CuNa4O6Te (space group C2/c) by r²SCAN (remark: the magnetic order is undecided) -> largest atomic moment 0.64 μB, magnetisation 0.08 T, lead of parallel spins over the best other order 0.0 meV per magnetic atom
Ca7O48Ru16V (space group P-31m) by r²SCAN (remark: the magnetic order is undecided) -> largest atomic moment 1.70 μB, magnetisation 0.04 T
Co4Pd3 (space group R-3m) by r²SCAN -> largest atomic moment 2.08 μB, magnetisation 1.11 T, size of the spin polarisation at Fermi level 68 %, lead of parallel spins over the best other order 8 meV per magnetic atom
O7Sm2V2 (space group Fd-3m) by r²SCAN+U (remark: 4f moments left out) -> largest atomic moment 0.86 μB, magnetisation 0.18 T, lead of parallel spins over the best other order 6 meV per magnetic atom
I6MnSn2 (space group P-31m) by optB88-vdW (remark: the magnetic order is undecided) -> largest atomic moment 4.44 μB, magnetisation 0.17 T, lead of parallel spins over the best other order -3 meV per magnetic atom
B24O48PdSc7 (space group P1) by r²SCAN (remark: the magnetic order is undecided) -> largest atomic moment 0.57 μB, magnetisation 0.01 T, lead of parallel spins over the best other order 0.0 meV per magnetic atom
Au7Cr (space group Fm-3m) by r²SCAN -> largest atomic moment 3.93 μB, magnetisation 0.38 T, size of the spin polarisation at Fermi level 23 %, lead of parallel spins over the best other order 48 meV per magnetic atom
Cu8MnAl7O16 (space group C2/m) by B3LYP (remark: the magnetic order is undecided) -> largest atomic moment 3.32 μB, magnetisation 0.14 T, lead of parallel spins over the best other order 0.0 meV per magnetic atom
Hg2NpO4 (space group P21/c) by r²SCAN+rVV10 -> largest atomic moment 0.97 μB, magnetisation 0.00 T, lead of parallel spins over the best other order -10 meV per magnetic atom
InRu3V2 (space group P-3m1) by r²SCAN -> largest atomic moment 0.62 μB, magnetisation 0.13 T, size of the spin polarisation at Fermi level 95 %, lead of parallel spins over the best other order 7 meV per magnetic atom
BiCu2O4 (space group I41/a) by r²SCAN -> largest atomic moment 0.55 μB, magnetisation 0.00 T
Bi8CuAl7(BO3)16 (space group P1) by r²SCAN (remark: the magnetic order is undecided) -> largest atomic moment 0.95 μB, magnetisation 0.02 T, lead of parallel spins over the best other order 0.0 meV per magnetic atom